trigonal BaZnO₂ (P3₁21, trigonal)
functional: at 0 K, r²SCAN+rVV10
largest linear electro-optic coefficient at constant strain: 4.00 pm/V
n³r^S in the optimum orientation: 30.5 pm/V
maximum ratio of clamped n³r to the dielectric constant in the field direction: 2.40 pm/V

monoclinic Li₂CrO₃ (C2/c, monoclinic)
functional: r²SCAN+U
total magnetic moment per atom: 0.00 μB per atom

hexagonal SrCaAs₂ (P6̄2m, hexagonal)
functional: G₀W₀@r²SCAN
smallest direct quasiparticle gap from G0W0 on top of r2SCAN: 1.88 eV
energy of the minimum direct gap above E_g in r²SCAN-based G₀W₀: 0.84 eV

hexagonal LuNbN₂ (P6₃/mmc, hexagonal)
functional: r²SCAN+rVV10
mass density: 10.62 g cm⁻³
energy above the convex hull of competing phases: -49 meV/atom
cohesive energy per atom: 7.07 eV per atom